Simulation summary

Ru on Al's site in wurtzite AlN (space group P63mc) (net spin 1 μB at charge 0 and 2 μB at charge -1) was studied in HSE (remark: the spin is unsure; such barriers missed their lab check, and real ones can be far lower), where its classical capture barrier from the configuration-coordinate curves (electron capture at charge 0) equals 0.70 eV and its Marcus capture barrier (electron capture at charge 0) equals 0.66 eV. Within HSE, a Cd dopant on a Ga site in hexagonal GaN (energetically preferred configuration in each charge state) (remark: not checked against measurements) is found to have a change in formation energy at a hydrostatic volume change of -1.5% (charge -1, Fermi level at the valence band top) of 164 meV, a change in formation energy at a hydrostatic volume change of +1.5% (charge -1, Fermi level at the valence band top) of -160 meV, a change in formation energy at -2% biaxial strain in the (001) plane (charge -1, Fermi level at the valence band top) of 261 meV, a change in formation energy at +2% biaxial strain in the (001) plane (charge -1, Fermi level at the valence band top) of -418 meV, a change in formation energy at -1% strain under uniaxial stress along [100] in the most favourable orientation (charge -1, Fermi level at the valence band top) of 7 meV and a change in formation energy at +1% strain under uniaxial stress along [100] in the most favourable orientation (charge -1, Fermi level at the valence band top) of -84 meV. N on O's site in amorphous InGaZnO4 (at an O site originally bonded to Ga at 1.82 Å, In at 2.10 Å, In at 2.11 Å) was studied in HISS (remark: a learned potential made the glass; not checked against measurements, and a related check on crystals missed; one site in one model), where its reaction energy of filling the O vacancy (negative if favourable) (from ½N2, charge 0 when empty and -1 when filled, Fermi level at the conduction band minimum) equals 0.12 eV and its reaction energy of filling the O vacancy (negative if favourable) (from ½N2, charge +2 when empty and -1 when filled, Fermi level at the conduction band minimum) equals -0.90 eV. Within rev-vdW-DF2 on r2SCAN+rVV10 geometries, single Bi atom on S-deficient freestanding monolayer 1T-SnS2, with a closest pair of S atoms removed from the top and bottom surfaces (remark: the same calculation in r2SCAN+rVV10 missed its lab check) is found to have a binding energy (at its deepest site, against the free atom, positive if bound) of 2.31 eV, an energy relative to the free atom (at the transition state for passing through) of -0.40 eV, an energy relative to an adatom on the pristine sheet (at its deepest site) of -0.89 eV and an energy relative to an adatom on the pristine sheet (at the transition state for passing through) of 1.02 eV. Within HSE, a Li interstitial defect in monoclinic HfO2 (space group P2_1/c) (total magnetization (μB): 0 for q = +1, 1 for q = 0) (remark: one charge is never the lowest (negative U)) is found to have a mass-weighted displacement ΔQ between the charge states (+1/0) of 2.29 amu^½ Å and a largest displacement of an atom between the charge states (+1/0) of 0.19 Å. SiH2F2* → SiHF2* + H* on the Si-terminated tetragonal MoSi2(112) surface was studied in r2SCAN+rVV10//rev-vdW-DF2 (remark: the same calculation in rev-vdW-DF2 missed its lab check; the barrier may be too low, as DFT didn't follow the whole path), where its activation barrier from the adsorbed reactant equals 0.32 eV and its energy of the transition state relative to the gas-phase reactant equals 0.05 eV. the aqueous half-reaction [Cu(SO4)(H2O)5] + e⁻ ⇌ [Cu(SO4)(H2O)2]⁻ + 3 H2O (ligand, in any protonation state: sulfate) was studied in PBE0-D3(BJ)/SMD//B3LYP-D4 with 12 explicit outer waters (remark: the method's mean absolute error on like measurements is 0.19 V), where its standard reduction potential vs SHE equals 0.23 V. Within LDA on r2SCAN+rVV10 geometries, a free-standing (101) film of 12 cation layers cut from polar orthorhombic (Pca21) ZrO2 (polar axis c, with 3 H2O taken up on each face and 1 × (H⁺ taken off on the positive face and H⁺ added on the negative face) per 37 Å² cell) (remark: not checked against measurements; sensitive to the arrangement of H) is found to have a vacuum level at the polarization's positive face minus that at its negative face of 0.08 eV.